When Al2CS (P3m1, No. 156) is calculated with DFT-PBE, the bulk modulus is 87 GPa.
We ran DFT (r2SCAN) on Ce_In (site 2 of 2) in bixbyite indium oxide (Ia-3, No. 206) (1 in 16) (remark: doubtful) and found that its substitution energy E_sub is -3.97 eV.
We ran hybrid DFT (HSE06) on ordered W0.25Mo0.75S1.25Se0.75 (Pm, No. 6) and found that its calculated E_gap is 1.29 eV.
When a neutral Se interstitial in PbSnSSe (R3m) (28-atom cell, from the pure elements) is calculated with PET-OMat-S (machine-learned potential), the formation energy is 1.57 eV.